compound  symmetry  functional  result
Hf$_6$CoCu  I4/mmm, no. 139  r2SCAN  mean Hf Bader volume 19.4 Å³; mean Co Bader volume 19.0 Å³; mean Cu Bader volume 18.1 Å³
potassium tetrathiophosphate (K$_3$PS$_4$)  Pnma, no. 62  r²SCAN+rVV10  mean K Bader volume 21.3 Å³; mean P Bader volume 10.2 Å³; mean S Bader volume 34.1 Å³